{"formula": "trigonal Rb3GdV2O8", "sg": "P-3m1", "xc": "r2SCAN meta-GGA", "net magnetic moment [μB/atom]": 0.50}
{"formula": "Cu2PdBr8", "sg": "C2/m", "xc": "r²SCAN+U+rVV10", "net magnetic moment [μB/atom]": 0.00}
{"formula": "monoclinic CuZnSi2O6", "sg": "C2/c", "xc": "r²SCAN+U", "net magnetic moment [μB/atom]": 0.00}
{"formula": "trigonal LiSrPuBr6", "sg": "P-31c", "xc": "r²SCAN+U", "net magnetic moment [μB/atom]": 0.56}
{"formula": "monoclinic C6H8Cl2CuN2", "sg": "C2/m", "xc": "r²SCAN+rVV10", "net magnetic moment [μB/atom]": 0.00}
{"formula": "CsAg2MoCl8", "sg": "P-1", "xc": "r²SCAN+U+rVV10", "net magnetic moment [μB/atom]": 0.08}
{"formula": "monoclinic Ni3S", "sg": "C2", "xc": "r2SCAN meta-GGA", "net magnetic moment [μB/atom]": 0.08}
{"formula": "tetragonal CrCo2Zn2", "sg": "I4/mmm", "xc": "r2SCAN meta-GGA", "net magnetic moment [μB/atom]": 0.00}
{"formula": "orthorhombic ZnMnO3", "sg": "Pnma", "xc": "r²SCAN+U", "net magnetic moment [μB/atom]": 0.00}
{"formula": "K3LiU2Se6", "sg": "C2/m", "xc": "r²SCAN+rVV10", "net magnetic moment [μB/atom]": 0.33}
{"formula": "tetragonal Ti2FeIr2AgAl2", "sg": "P-4m2", "xc": "r2SCAN meta-GGA", "net magnetic moment [μB/atom]": 0.00}
{"formula": "MnNb3O6", "sg": "C2/m", "xc": "r²SCAN+U", "net magnetic moment [μB/atom]": 0.00}
{"formula": "Sc3CoNi2", "sg": "Cmmm", "xc": "r2SCAN meta-GGA", "net magnetic moment [μB/atom]": 0.17}
{"formula": "Na4Y3UTe8", "sg": "R-3m", "xc": "r²SCAN+rVV10", "net magnetic moment [μB/atom]": 0.00}
{"formula": "orthorhombic MnIr3Zn2", "sg": "Cmmm", "xc": "r2SCAN meta-GGA", "net magnetic moment [μB/atom]": 0.00}
{"formula": "triclinic C13H14BrCuN3O6", "sg": "P-1", "xc": "r²SCAN+rVV10", "net magnetic moment [μB/atom]": 0.03}
{"formula": "tetragonal VMn3Co4", "sg": "I4/mmm", "xc": "r2SCAN meta-GGA", "net magnetic moment [μB/atom]": 1.74}
{"formula": "AgPdF6", "sg": "Cc", "xc": "r2SCAN meta-GGA", "net magnetic moment [μB/atom]": 0.12}
{"formula": "hexagonal TaSe2 (tantalum diselenide)", "sg": "P-6m2", "xc": "r²SCAN+rVV10", "net magnetic moment [μB/atom]": 0.26}
{"formula": "tetragonal MnNi2ZnN", "sg": "P4/mmm", "xc": "r2SCAN meta-GGA", "net magnetic moment [μB/atom]": 0.00}
{"formula": "triclinic Bi2AuPuO8", "sg": "P-1", "xc": "r²SCAN+U", "net magnetic moment [μB/atom]": 0.08}
{"formula": "orthorhombic HfTi2As", "sg": "Cmcm", "xc": "r2SCAN meta-GGA", "net magnetic moment [μB/atom]": 0.00}
{"formula": "Pu2Br2Cl3", "sg": "C2/m", "xc": "r²SCAN+rVV10", "net magnetic moment [μB/atom]": 1.57}
{"formula": "Rb2BeVS4", "sg": "Fddd", "xc": "r²SCAN+rVV10", "net magnetic moment [μB/atom]": 0.12}